Computed values

B₃Co₂ [P6₃/mmc, No. 194] was studied in WC, where its computed energy gap equals 0.00 eV.

Within PET-OMAD-S (machine-learned potential), C₅Hf₂Nb₂W [R3m, No. 160] (R3m order with 10% unlike pairs) is found to have a volume of 11.3 Å3/atom.

C₄H₉Sb₇ [P2₁/m, No. 11] was studied in rVV10, where its formation enthalpy equals 0.26 eV per atom.

FeIr₃ [Pm3̄m, No. 221] (on the lattice of UIr3) was studied in r2SCAN meta-GGA, where its elastic tensor component C12 equals 80.87 GPa, its elastic tensor component C44 equals 102.2 GPa, its largest local spin magnetic moment μ_spin equals 3.560 μ_B, its Poisson's ratio (Hill) equals 0.223, its longitudinal acoustic velocity (polycrystalline average) equals 3.756 km/s and its aggregate shear-wave velocity VS equals 2.243 km/s.

Within TM, HfS₆SnTi [R3̄, No. 148] (R-3 order with 0% unlike pairs) (remark: doubtful: it includes the strain energy of another functional's geometry) is found to have a formation enthalpy of -1.15 eV per atom.

Cd₂Pb₂SeTe₃ [Amm2, No. 38] was studied in DFT (PBEsol), where its hole effective mass mh* harmonically averaged over directions equals 0.536 m0 and its median of the energy distribution of optical transitions equals 3.438 eV.

TiCu3 [Pm-3m] (on the lattice of TiPd3) was studied in DFT (PBEsol), where its elastic tensor component C44 equals 42.72 GPa, its largest local spin magnetic moment μ_spin equals 0.823 μ_B and its Poisson's ratio (Hill) equals 0.375.

Within MACE-MPA-0 (machine-learned potential), LiPt₂V [P4/mmm, No. 123] is found to have a volume of 13.9 Å3/atom.

MgO₂Zn [Pm, No. 6] was studied in DFT (PBEsol), where its formation enthalpy equals -2.10 eV per atom.

As₈Te₃ [R3̄m, No. 166] (-4.5% biaxial strain in the (0001) plane) was studied in rev-vdW-DF2, where its near-Fermi-level density of states (DOS, window half-width ≈ 0.4 eV) equals 0.286 states/eV per atom, its strain energy equals 31.52 meV per atom and its average of the two in-plane principal stresses (tension taken as positive) equals -4.271 GPa.

NiPdPt₂Zr₄ [P1, No. 1] (P1 order with 67% unlike pairs) was studied in DFT (PBEsol), where its near-Fermi-level density of states (DOS, window half-width ≈ 0.4 eV) equals 0.807 states/eV per atom and its total energy with respect to the Pm-ordered phase equals -2.264 meV per atom.

HfSb [P6₃/mmc, No. 194] was studied in r2SCAN meta-GGA, where its computed energy gap equals 0.00 eV.